With DFT-r2SCAN, we obtain for Be$_{3}$Mn$_{2}$Rh (P6$_{3}$/mmc) an average volume per atom of 11.0 Å³ per atom.
Calculations on O$_{12}$Sn$_{3}$Sr$_{4}$V (P2$_{1}$/c) with r2SCAN+U yield a ρ$_{calc}$ of 6.14 g/cm3 and an energy relative to competing phases of 34 meV per atom.
Calculations on BiIrMg (F-43m) with DFT-r2SCAN yield a magnetic moment of 0.00 μB/atom.
With r2SCAN+rVV10, we obtain for F$_{6}$LiRu (R-3) an average volume per atom of 11.7 Å³ per atom.
With r2SCAN+D4, we obtain for Bi2Ge2PoTe4 (P3m1) a layer exfoliation energy of 20.8 meV/Å^2.
Calculations on Fe$_{2}$MgSe$_{4}$ (I-4) with r2SCAN+rVV10 yield a magnetic moment of 0.00 μB/atom.
With DFT-r2SCAN, we obtain for CaZn$_{2}$ (Fd-3m) an average volume per atom of 19.6 Å³ per atom.
With r2SCAN linear response, Monte Carlo, we obtain for Co$_{2}$CuFeS$_{4}$ (C2) an AFM transition temperature T_N from linear-response J$_{ij}$ of 534 K.
Calculations on Nb$_{3}$Os$_{2}$Re$_{3}$Ta (I4mm) with DFT-r2SCAN yield an average volume per atom of 16.0 Å³ per atom.
With DFT-HSE06, we obtain for BiSe$_{2}$Tl (R-3m) a computed E$_{g}$ (direct) of 0.50 eV.
Calculations on HMgO$_{4}$P (P2$_{1}$) with DFT-r2SCAN yield a magnetic moment of 0.00 μB/atom.
With r2SCAN+rVV10, we obtain for GaTeI (P3m1) a computed bandgap energy of 1.26 eV.
With DFT-r2SCAN, we obtain for EuLaO$_{2}$S (P3m1) a magnetic moment of 1.20 μB/atom.
Calculations on CrCuF$_{6}$K$_{2}$ (Fm-3m) with r2SCAN+U yield an average volume per atom of 13.6 Å³ per atom.
With DFT-r2SCAN, we obtain for Cr$_{2}$O$_{12}$Re$_{2}$Sr$_{3}$ (R3m) a heat of formation of -2.48 eV/atom.
Calculations on Ca$_{3}$Hg$_{3}$Pb$_{4}$S$_{10}$ (Pm) with DFT-r2SCAN yield a magnetic moment of 0.00 μB/atom.